Computed values

Task: estimate the r2SCAN result for SrAuO$_2$ (Pmma, orthorhombic).
Answer: imaginary part of the interband dielectric function at 0.5 eV 0.50, imaginary part of the interband dielectric function at 0.75 eV 0.05, imaginary part of the interband dielectric function at 1 eV 0.00, imaginary part of the interband dielectric function at 1.25 eV 0.00, imaginary part of the interband dielectric function at 1.5 eV 0.08 and imaginary part of the interband dielectric function at 2 eV 0.77

Task: estimate the r2SCAN+rVV10 result for C$_{14}$H$_{10}$ClNO$_3$S (P$\bar{1}$, triclinic).
Answer: n(N 2p) per atom summed over filled states 3.2, normalized first moment of the occupied N 2p projected density of states about the VBM -4.85 eV, n(S 3p) per atom summed over filled states 1.5, normalized first moment of the occupied S 3p projected density of states about the VBM -7.63 eV, n(Cl 3p) per atom summed over filled states 5.1 and normalized first moment of the occupied Cl 3p projected density of states about the VBM -2.95 eV

Q: What does r2SCAN give for La$_5$Ag$_4$ (C2/m, monoclinic)?
A: The La 5d PDOS at E$_F$ (states/eV/La atom) is 1.24, the La 4f PDOS at E$_F$ (states/eV/La atom) is 0.13 and the Ag 4d PDOS at E$_F$ (states/eV/Ag atom) is 0.040.

Task: estimate the r2SCAN result for NiPtCu (Imm2, orthorhombic).
Answer: abs. cross section per particle volume (small sphere in water, 400–700 nm) 16 μm²/μm³ and abs. cross section per particle volume (small sphere in water, 700–1350 nm) 3.8 μm²/μm³

Q: What does r2SCAN+rVV10 shifted to the HSE06 gap give for RbLuCdSe3 (Cmcm)?
A: The refractive index extrapolated to infinite wavelength is 2.34, the clamped-ion dielectric permittivity ε(∞) is 5.45, the refractive index n (λ = 589 nm) is 2.48, the optical anisotropy Δn in the long-wavelength limit is 0.139, the Δn(589 nm) is 0.177 and the Abbe value is 12.

Task: estimate the r2SCAN+rVV10 shifted to the HSE06 gap result for CsMgAsCl6 (P312).
Answer: refractive index extrapolated to infinite wavelength 1.83, clamped-ion dielectric permittivity ε(∞) 3.36, refractive index n (λ = 589 nm) 1.89, optical anisotropy Δn in the long-wavelength limit 0.016, Δn(589 nm) 0.021 and Abbe value 19

Q: What does r2SCAN+rVV10 give for PdPtSe4 (C2/m)?
A: The imaginary part of the interband dielectric function at 0.5 eV is 31, the imaginary part of the interband dielectric function at 0.75 eV is 28, the imaginary part of the interband dielectric function at 1 eV is 40, the imaginary part of the interband dielectric function at 1.25 eV is 38, the imaginary part of the interband dielectric function at 1.5 eV is 27 and the imaginary part of the interband dielectric function at 2 eV is 25.

Q: What does r2SCAN give for Lu$_2$W$_3$O$_{12}$ (lutetium tungstate) (C2/c, monoclinic)?
A: The energy separation between the two highest valence bands is 0.00 eV.

Task: estimate the r2SCAN result for AcMn$_2$H$_6$ (P6/mmm, hexagonal).
Answer: absolute local spin moment on Mn including SOC 2.71 μ_B

Task: estimate the r2SCAN+U+rVV10 result for Tl3AgMn2Cl9 (P-3m1).
Answer: Ag-site V$_{zz}$ -0.18 ×10²¹ V/m², Ag quadrupolar asymmetry parameter η$_Q$ 0.00, Mn-site V$_{zz}$ 0.09 ×10²¹ V/m², Mn quadrupolar asymmetry parameter η$_Q$ 0.00, abs(C$_Q$) for Mn 0.756 MHz and highest zero-field quadrupole resonance frequency of the Mn nuclei 0.227 MHz

Task: estimate the r2SCAN+rVV10 shifted to the HSE06 gap result for C$_9$H$_9$FN$_2$O (P$\bar{1}$, triclinic).
Answer: refractive index extrapolated to infinite wavelength 1.81, clamped-ion dielectric permittivity ε(∞) 3.29, refractive index n (λ = 589 nm) 1.89, optical anisotropy Δn in the long-wavelength limit 0.614, Δn(589 nm) 0.740 and Abbe value 14

Q: What does r2SCAN+U give for TiTaO$_4$ (Cmmm, orthorhombic)?
A: The ⟨V$_{Bader}$⟩(Ti) is 8.2 Å³, the ⟨V$_{Bader}$⟩(Ta) is 9.1 Å³ and the ⟨V$_{Bader}$⟩(O) is 12.9 Å³.